formula & space group & case & functional & remark & result \\
\hline
ordered Sn$_{0.25}$Si$_{0.75}$ & #115 & lattice parameters set to GeSi$_{3}$ values & HSE06 & doubtful & theoretical smallest direct gap 0.313 eV \\
Ti2TaMoGeSi & Pm & +2.4% shear strain between [001] and [010] & PBEsol & - & theoretical band gap 0.00 eV \\
CaPb$_{2}$SnTe$_{3}$S & #6 & - & r²SCAN & - & lattice constant a 7.812 Å; lattice constant b 4.446 Å; lattice constant c 7.842 Å; density 6.358 g/cm³; mean distance to the nearest neighbour 3.013 Å; β of the conventional cell 108.6 ° \\
ordered Ti$_{1.5}$Hf$_{1.5}$V & #71 & - & r²SCAN & - & volume 18.0 Å³ per atom \\
Ti2Ni4InGa & P4/mmm & - & PBEsol & - & elastic constant C33 197.6 GPa; elastic constant C44 57.72 GPa; Poisson's ratio (Hill average) 0.361; longitudinal speed of sound in a polycrystal 5.398 km/s; transverse speed of sound in a polycrystal 2.517 km/s; elastic Debye temperature 356.6 K \\
Ti$_{4}$GaSiC$_{2}$ & #187 & - & r2SCAN+SOC & - & formation energy -0.89 eV per atom \\
Cu$_{2}$ZnGeSTe$_{3}$ & #8 & -1.2% (001) biaxial strain & MACE-MPA-0 (machine-learned potential) & - & volume 25.6 Å³ per atom \\
CaMg$_{5}$Se$_{6}$ & #12 & +0.8% (100) biaxial strain & HSE06 & - & longest distance from Se to its first shell of neighbours 2.894 Å; strain normal to the (100) plane -0.479 % \\